optB88-vdW predicts that Al2NbW5 (P-4m2) has an E_form of -0.11 eV per atom.